DFT results

compound & symmetry & case & functional & remark & result \\
\hline
zinc-blende Si$_{0.5}$Ge$_{0.5}$ & - & nearest-neighbor v$_\text{Si}$–H$_\text{i}$ pair, chemically ordered alloy, most stable configuration at every charge state & DD-r²SCAN & not checked against measurements & relaxation volume of the defect with charge +1, electron chemical potential at the VBM -2.4 Å3; ΔV$_{rel}$ (q = +1, E$_F$ = E$_C$) -5.0 Å3; dE_f/dε_∥ ((001) biaxial strain, tension positive, charge state +1, E$_F$ = E$_{VBM}$) 17 meV/%; rate of change of the formation energy with uniaxial-stress tensile strain along [110], q = +1, Fermi energy at the valence band edge, lowest value over orientations -40 meV/%; max ∂E$_{form}$/∂ε for [110] uniaxial stress, tension positive, maximum taken over orientations, charge state q = +1, ε$_F$ = VBM 56 meV/% \\
Al$_3$Zr & #139 & v$_\text{Zr}$, Al3Zr-type structure & r2SCAN & - & defect relaxation volume (200-site supercell) -6.1 Å3; minimum distance between the vacant lattice site and Al 2.68 angstrom \\